Computed values

Task: estimate the HSE06 ΔSCF on r2SCAN geometries result for a Zn atom (neighbours O at 1.93, 2.02 and 2.06 Å; H at 1.82 Å; nearest metal Ga at 3.10 Å; 1.82 Å from the defect) at an O vacancy holding one H (charge +1; as H on metal; the missing O was bonded to 1 In, 1 Ga and 1 Zn; nearest metals Zn at 1.9 Å, In at 2.1 Å, Ga at 2.7 Å, Zn at 3.4 Å and Zn at 3.4 Å) in low-density a-InGaZnO4 model with ρ = 5.53 g·cm⁻³ (remark: not checked against measurements; a learned potential made the glass; includes a lasting rearrangement of the glass; without the cell's charged background, about 0.2 eV higher per unit of positive charge).
Answer: Zn 2p binding energy relative to the average for zinc in the defect-free film 0.76 eV